Computed values

Si3Ge (P-4m2) doped with vanadium to 7.5×10²⁰ cm⁻³ (6.25% of the germanium sites), ordered alloy, periodically repeated neutral dopants, lattice constants fixed at the undoped r2SCAN values, no SOC by HSE06 on r2SCAN geometries (remark: not checked against measurements) -> band center of the lowest minority-spin V d-derived CB state above the valence-band maximum 1.28 eV, bottom of the lowest minority-spin V d level in the conduction band, above the valence band edge 1.19 eV, top of the lowest minority-spin V d level in the conduction band above the valence band edge 1.32 eV, fractional occupation of the lowest minority-spin V d level in the CB 0.0 %, V site-projected fraction of the lowest minority-channel V d-like CB state 39 %